Simulation summary

- a-SiO$_2$ (4.1 OH/nm²), reaction O-H* + Zr(NMe2)4 → O-Zr(NMe2)3* + HNMe2 (Zr(NMe2)4 = tetrakis(dimethylamido)zirconium) at a full inhibitor layer of acetic acid (bound by AcOH + OH* → C2H3O2* + H2O; 3.4 per nm²), less one molecule per cell,, 1.45 nm² cell: rev-vdW-DF2//r2SCAN+rVV10 (remark: not checked against measurements; from a constrained structure, not a true saddle; one patch of a glass that a learned potential made; the slab has a lower form) transition-state energy (relative to the separated reactants) -0.79 eV, activation barrier (from the adsorbed state) 0.01 eV